Nb2MnCoSb2 (R3m), Ni atom occupying a Co lattice site (Ni_Co), on 1 of 4 sublattice sites; PBE; substitution energy 0.8 eV